First-principles data

Task: estimate the DFT (PBEsol) result for Sr2LaFe3O9 (P-3m1).
Answer: net moment 0.64 μB per atom

Q: What does rVV10 give for Lu2S3 (Pnma, #62) (using the Sb2S3 cell parameters)?
A: The computed smallest direct gap is 1.781 eV.

Task: estimate the vdW-DF-cx result for LaAs2O4Br (P4/mmm, #123).
Answer: energy of formation -1.91 eV per atom

Task: estimate the PBEsol+SOC result for Pd3In (Pm-3m, #221).
Answer: density of states within about 0.2 eV of the Fermi level 0.810 states/eV per atom

Task: estimate the r2SCAN+rVV10 result for VTe2 (P-3m1, #164).
Answer: net moment 0.44 μB per atom

When unstrained LuSi (Cmcm) is measured, the band gap is 0 eV (metallic, no gap).
Task: estimate the HSE12s+SOC result for LuSi (Cmcm, #63) (using the ScSi cell parameters).
Answer: computed band gap 0.00 eV

Task: estimate the r2SCAN meta-GGA result for CsRb2AgF4 (Imm2, #44).
Answer: static permittivity 7.2

Task: estimate the DFT-LDA result for Ga2AlP2As (I-4m2, #119) ((001) biaxial strain, ε = -0.75%).
Answer: computed band gap 1.26 eV